sapphire (alumina), point defect V(Al), charge +1, spin 1, about C1 symmetry, nucleus: O with 1 O at 1.48 Å and 2 Al at 1.99 to 2.10 Å, 2.7 Å from the atom with the most spin; r²SCAN on HSE06 geometries (remark: the state is in doubt); ¹⁷O nuclear quadrupole coupling e²Qq/h -20.4 MHz; atomic spin population (Voronoi partitioning) 0.063 electrons
low quartz (silica), C(O)-C(O) complex, charge -1, spin 1/2, about C1 symmetry, nucleus: O with 2 Si at 1.60 to 1.64 Å, 2.86 Å from the atom with the most spin; r²SCAN on HSE06 geometries; ¹⁷O nuclear quadrupole coupling e²Qq/h -4.88 MHz; atomic spin population (Voronoi partitioning) 0.014 electrons
monoclinic HfO2 [P21/c], As on O's site, charge +2, spin 1/2, on the O site with 3 Hf at a mean 2.08 Å, about C1 symmetry, nucleus: O with 3 Hf at 2.03 to 2.14 Å, 2.67 Å from the atom with the most spin; r²SCAN on HSE06 geometries (remark: this charge is never the stable one); ¹⁷O nuclear quadrupole coupling e²Qq/h -0.74 MHz; atomic spin population (Voronoi partitioning) 0.043 electrons
InGaZnO4 [P2/m], Al on Ga's site next to a vacancy of Zn, Ga and Zn ordered in rows, charge -1, spin 1/2, about C1 symmetry, nucleus: O with 1 Ga at 1.90 Å and 1 Zn at 1.99 Å, with the most spin; r²SCAN on HSE06 geometries (remark: this charge is never the stable one); ¹⁷O nuclear quadrupole coupling e²Qq/h -11.4 MHz; atomic spin population (Voronoi partitioning) 0.742 electrons
rutile (titanium dioxide), point defect Fe(Ti), charge +2, spin 2, about Cs symmetry, nucleus: O with 3 Ti at 1.91 to 2.01 Å, 4.09 Å from the atom with the most spin, mean of 2 alike; r²SCAN on HSE06 geometries (remark: the sign means little, as η is near 1); ¹⁷O nuclear quadrupole coupling e²Qq/h 1.24 MHz
β-Ga2O3 [C2/m], vacancy of Ga, charge -1, spin 1, on the Ga site with 4 O at a mean 1.84 Å, about C2h symmetry, nucleus: O with 2 Ga at 1.97 to 1.98 Å, with the most spin, mean of 2 alike; r²SCAN on HSE06 geometries; ¹⁷O nuclear quadrupole coupling e²Qq/h -13.8 MHz; atomic spin population (Voronoi partitioning) 0.887 electrons
baddeleyite (zirconia), point defect Fe(Zr), charge -1, spin 5/2, about C1 symmetry, nucleus: O with 1 Fe at 1.97 Å and 2 Zr at 2.07 to 2.14 Å, 1.97 Å from the atom with the most spin; r²SCAN on HSE06 geometries; ¹⁷O nuclear quadrupole coupling e²Qq/h -2.07 MHz; atomic spin population (Voronoi partitioning) 0.162 electrons